Formula	Symmetry	Case	Method	Remark	Result
Ga6AlSn	No. 123	neutral Ga_Sn center, 32-atom supercell, referenced to the pure elements	PET-MAD-S 1.6 (machine-learned potential)	doubtful: it relaxed to a cell whose proportions differ from the given one's by over 8%	formation energy -0.28 eV
Zn2GeO4	I41/amd	Ga substituting for Ge, 1 in 4	PBEsol	doubtful: the moment doesn't fit the electron count, so bands are partly filled on this k-mesh	net spin moment of the cell 0.881 μB; largest spin moment on one atom 0.087 μB
Ti2Ni	Fd-3m	Ge substituting for Ni, 1 in 8	r2SCAN	-	lattice constant a 11.29 Å; mean distance from the doped site to its 12 nearest neighbours 2.734 Å; change in volume per atom 1.174 %
(100) Sc2Ru3In surface	No. 65	8.8 Å thick layer	HSE06	-	work function 4.26 eV
V4Al5	No. 139	Nb_V center, 1 out of 12	BEEF-vdW	-	density of states within about 0.4 eV of the Fermi level 0.728 states/eV per atom
BiSbSSe2	No. 6	-	LDA	doubtful: the gap is so narrow that the bands may be inverted	hole mass (harmonic mean over directions) 0.186 m_e
Pt5S2Se6Te2	No. 8	neutral Va_Te center (site 1 of 2), 30-atom supercell, referenced to the pure elements	MACE-MPA-0 (machine-learned potential)	doubtful: it includes the strain energy of another functional's geometry	formation energy 1.17 eV
(010) BaSrCrO4 surface	No. 11	11.5 Å thick layer	HSEsol	-	computed band gap 2.95 eV
(11-20) Ag6Cu surface	No. 148	11.2 Å thick layer	LDA	-	density of states within about 0.2 eV of the Fermi level 0.298 states/eV per atom
(10-10) Hf5In surface	No. 189	4.7 Å thick layer	r²SCAN+D3(BJ)	-	work function 3.48 eV
(111) L12 uranium trialuminide surface	-	12.2 Å thick layer	MS-PBEl	not the ground state	largest spin moment on one atom 2.279 μB
(001) Sr2Bi3 surface	No. 52	9.9 Å thick layer	PBEsol	doubtful: the cells may differ in a second way, such as a distortion that only some of them made, so their differences needn't come from the stated change	surface energy 0.69 J/m2
Hf3Au5	No. 123	neutral Va_Au center (site 2 of 3), cell size N_atoms = 32	r2SCAN	-	density of states within about 0.4 eV of the Fermi level 0.501 states/eV per atom
InAlGa2As2Sb2	No. 8	-	PET-OMat-S (machine-learned potential)	-	bulk modulus 49 GPa
BaMg	P4/mmm	(101) surface, 12.1 Å film	rMS-RPBEl	-	work function 2.25 eV
Co4PtAl5	P4/mmm	-	HSE06	-	computed band gap 0.00 eV
(100) SnSi3 surface	No. 59	8.1 Å thick hydrogen-passivated film	HISS+SOC	-	computed smallest direct gap 2.140 eV
(001) Tl2HgBr4 surface	No. 12	14.8 Å thick layer	HSE06	-	electron affinity 3.22 eV
ScHfAl4	No. 216	-	LDA	-	density of states within about 0.4 eV of the Fermi level 0.423 states/eV per atom
(100) Pt7Ag4 surface	No. 12	8.9 Å thick layer	HISS	-	work function 4.65 eV
Sc5Sb4Se	No. 71	-	SOGGA	-	density of states within about 0.2 eV of the Fermi level 0.276 states/eV per atom
Sc4FeGa	-	(010)-oriented film, ≈12-Å-thick layer with the outermost Sc substituted by Ti, indices in the ordered crystal's lattice basis	PBEsol	-	mean distance to the nearest neighbour 2.559 Å; height between the outermost atoms 9.134 Å; distance from a replaced site to the nearest atom of the rest of the film 2.237 Å
TiNbMoCo	Imm2	-	WC	-	density of states within about 0.2 eV of the Fermi level 1.170 states/eV per atom; mean Fermi velocity 2.777 10⁵ m/s
Hf2VS4Se2	No. 12	-	r²SCAN+D3(BJ)	-	mean spacing of the layers 5.886 Å